Ru2Al3 (space group I4/mmm, #139), +1% uniaxial strain along [100] by PBEsol -> lowest optical phonon at the zone centre (negative if imaginary) 143.1 cm⁻¹
HfPt2Au (space group I4/mmm, #139) by HSE06 -> lowest optical phonon at the zone centre (negative if imaginary) 110.3 cm⁻¹
La2NiZn (space group Fm-3m) by PBEsol -> lowest optical phonon at the zone centre (negative if imaginary) 33.56 cm⁻¹
La6IrO12 (space group R-3, #148), +2.4% uniaxial strain along [0001] by MACE-MPA-0+D3(BJ) (machine-learned potential) -> lowest optical phonon at the zone centre (negative if imaginary) 83.66 cm⁻¹
HfAgGa (space group P-6m2), on the lattice of HfPdGa by HSE06 -> lowest optical phonon at the zone centre (negative if imaginary) 89.16 cm⁻¹
selenium tetrafluoride (space group P21, #4), at 2 GPa by rVV10 -> lowest optical phonon at the zone centre (negative if imaginary) 25.96 cm⁻¹
Hf2S (space group P63/mmc), -1.5% biaxial strain in the (0001) plane by r2SCAN -> lowest optical phonon at the zone centre (negative if imaginary) 77.78 cm⁻¹
Ni2PtAg3Bi6 (space group R-3, #148), +1% biaxial strain in the (0001) plane by r2SCAN -> lowest optical phonon at the zone centre (negative if imaginary) 54.21 cm⁻¹
Ba2LaBiO6 (space group C2/m, #12), -4.5% uniaxial strain along [010], other dimensions held by PET-OMAD-S+D3(BJ) (machine-learned potential) -> lowest optical phonon at the zone centre (negative if imaginary) 14.05 cm⁻¹
ZrSi2O6 (space group P-31m, #162) by rigid-ion Morse (force field) -> lowest optical phonon at the zone centre (negative if imaginary) 191.6 cm⁻¹
D019 Mn3Sn by HSE06 -> lowest optical phonon at the zone centre (negative if imaginary) 96.29 cm⁻¹
Nb2VRh (space group P4/mmm, #123), +4.5% biaxial strain in the (001) plane by SG4 -> lowest optical phonon at the zone centre (negative if imaginary) 116.0 cm⁻¹
CsNa2BiBr6 (space group R3, #146), +2.4% biaxial strain in the (0001) plane by PBEsol -> lowest optical phonon at the zone centre (negative if imaginary) 29.19 cm⁻¹, mean electronic relative permittivity 3.421, long-wavelength refractive index (mean over directions) 1.850, birefringence (extraordinary less ordinary index) -0.018
NaHgSbS4 (space group I-4, #82) by HSE06 -> lowest optical phonon at the zone centre (negative if imaginary) 38.69 cm⁻¹
ZrTiCu (space group I4mm, #107) by r2SCAN -> lowest optical phonon at the zone centre (negative if imaginary) 151.4 cm⁻¹
SnPS3 (space group R-3) by rVV10 -> lowest optical phonon at the zone centre (negative if imaginary) 41.39 cm⁻¹